First-principles data

| compound | system | method | remark | desorption energy of the etching product [eV] |
|---|---|---|---|---|
| fluorinated monoclinic HfO2(-111), with 18.3 F per nm² | reaction Hf(OiPr)2* + 2 F* → Hf vacancy + HfF2(OiPr)2(g) at a top Hf atom (originally bonded to 6 F; already out on the surface, 6.3 Å from its lattice site), in a rebuilt form of the surface, 1.31 nm² cell | r2SCAN+rVV10 | not checked against measurements; includes a rearrangement of the surface; the surface has many rebuilt forms, and lower ones may exist; the surface is metastable, as it has a lower form | 3.42 |
| SnF4(001) slab | reaction SnBr* + 3 F* → Sn vacancy + SnF3Br(g) at a top Sn atom (originally bonded to 6 F), surface area of 1.65 nm² per cell | RPBE//r2SCAN+rVV10 | not checked against measurements | 1.24 |
| (11-20)-oriented α-AlF3 | reaction Al(HCOO)2* + F* → Al vacancy + AlF(HCOO)2(g) at a top Al atom (originally bonded to 5 F), surface area of 1.39 nm² per cell | r2SCAN+rVV10 | not checked against measurements | 6.05 |
| ZnF2(110) with one added ZnF2 unit | reaction Zn(HCOO)2* → Zn(HCOO)2(g) at the added Zn atom (originally bonded to 5 F), surface area of 1.65 nm² per cell | RPBE//r2SCAN+rVV10 | not checked against measurements | 0.76 |
| a-HfOF2 | reaction Hf(NMe2)4* → Hf vacancy + Hf(NMe2)4(g) at a top Hf atom (originally bonded to 6 F), surface area of 1.39 nm² per cell | r2SCAN+rVV10 | not checked against measurements; one site of one small amorphous model | 3.57 |
| β-ZrF4(100) with one additional formula unit of ZrF4 | reaction Zr(HCOO)* + 3 F* → ZrF3(HCOO)(g) at the added Zr atom (originally bonded to 6 F), surface area of 1.54 nm² per cell | r2SCAN+rVV10 | not checked against measurements | 2.67 |
| ScF3(100) at its fivefold site | reaction Sc(CH3CN)* + 3 F* → Sc vacancy + ScF3(CH3CN)(g) at a top Sc atom (originally bonded to 5 F), 1.62 nm² cell | rev-vdW-DF2//r2SCAN+rVV10 | not checked against measurements; includes a rearrangement of the surface; the vacancy's form may be peculiar to r2SCAN+rVV10 | 5.20 |